DFT results

* In4TeS3 (space group Pm), Va_Te^{0} defect, 32-atom supercell, elemental reference states: r²SCAN+SOC ΔEf 1.43 eV
* Y2VAsO8 (space group I-4m2), Va_Y^{0} defect (site 1 of 2), 36-atom supercell, elemental reference states: HSE06 (remark: doubtful: it includes the strain energy of another functional's geometry) ΔEf 17.29 eV
* potassium tribromide (space group R-3m), Va_Br^{0} defect (2-fold site), 32-atom simulation cell, Br-rich chemical potentials: LDA (remark: doubtful: it includes the strain energy of another functional's geometry) ΔEf 1.88 eV
* bismuth sulfobromide (space group P2_1/m), Va_S^{0} defect, 24-atom supercell, elemental reference states: MACE-MPA-0+D3(BJ) (machine-learned potential) ΔEf 1.94 eV
* TaRuPt2 (space group P4/mmm), Va_Ta^{0} defect, 32-atom supercell, elemental reference states: GGA-PBEsol ΔEf 3.68 eV
* In5Ga2P3Sb4 (space group Cm), Va_Ga^{0} defect (site 2 of 2), 42-atom supercell, elemental reference states: PET-OMat-S (machine-learned potential) ΔEf 1.35 eV
* ZrIn2Ga (space group I4/mmm), Zr_In^{0} defect, 36-atom supercell, elemental reference states: MACE-MPA-0 (machine-learned potential) ΔEf 0.35 eV
* Y2Rh3PdIn2 (space group P3m1), In_Pd^{0} defect, 32-atom supercell, elemental reference states: r²SCAN+rVV10 ΔEf 0.40 eV
* FeGe3 (space group P-1), Va_Ge^{0} defect (site 3 of 3), 32-atom simulation cell, Fe-rich chemical potentials: GGA-PBEsol ΔEf 1.59 eV
* Ti2Ta5 (space group I4/mmm), Va_Ta^{0} defect (next to 13 Ta and 1 Ti), 35-atom simulation cell, Ta-rich chemical potentials: MACE-MPA-0 (machine-learned potential) ΔEf 2.41 eV
* Ti3B2 (space group P4/mbm), neutral Ti vacancy (12-fold site), 30-atom cell, B-rich: AM05 (remark: doubtful: it includes the strain energy of another functional's geometry) ΔEf 1.25 eV
* Nb3MoCo8 (space group P3m1), N_i^{0} defect, 36-atom supercell, elemental reference states: SOGGA (remark: doubtful: it includes the strain energy of another functional's geometry) ΔEf -0.91 eV